First-principles data

Compound & Space group & System & observed & Theory & Remark & Result \\
\hline
Ba2ZrPdO6 & Fm-3m & Ti substituting for Zr, 1 in 4 & - & HISS & - & calculated maximum gap around the Fermi energy 3.033 eV; calculated occupied-unoccupied gap 3.033 eV \\
TaY$_{3}$O$_{7}$ & Cmcm, No. 63 & - & - & DD-RSH-CAM & - & calculated maximum gap around the Fermi energy 6.542 eV; calculated occupied-unoccupied gap 6.542 eV \\
wolframite-type zinc molybdate & - & Rh on the Zn site ($\mathrm{Rh_{Zn}}$), 1 in 4 & undoped ZnMoO4 (wolframite, P2/c): band gap 3.22 eV & hybrid DFT (HSE06) & - & calculated maximum gap around the Fermi energy 1.701 eV; calculated occupied-unoccupied gap 0.000 eV; net spin magnetic moment per cell 1 μB; largest atomic spin magnetic moment 0.352 μB \\
juangodoyite Na2CuC2O6 & P21/c & Hg substituting for Na, 1 in 8 & - & DSH & doubtful & calculated maximum gap around the Fermi energy 2.648 eV \\